Compound	Space group	Theory	Bulk elastic modulus [GPa]
cubic platinum dibismuthide	-	r²SCAN	93
La2Ni3Ga	P63/mmc	GGA-PBEsol	89
orthorhombic LiGaTeS	I2_12_12_1, orthorhombic	r²SCAN	37
trigonal Na2SrO2	P-3m1, trigonal	r²SCAN	69
orthorhombic La3Pd2Al9	Immm, orthorhombic	r²SCAN	80
rhombohedral Y4N3S	R-3m, rhombohedral	r²SCAN	142
tetragonal CaAs2	I4_122, tetragonal	r²SCAN	31
orthorhombic TiW2Ge6	C222, orthorhombic	r²SCAN	166